DFT results

Formula & Case & Functional & Remark & Minimum Sn–S distance for 5-fold coordinated Sn [Å] & Largest Sn-S separation within the 5-atom coordination shell of Sn [Å] \\
\hline
SnS-type monolayer SnS & at +2% strain along the armchair axis with the other axis held, uniform polarization reversal at fixed lattice, at the transition state & r2SCAN+rVV10 & not checked against measurements & 2.54 & 3.29 \\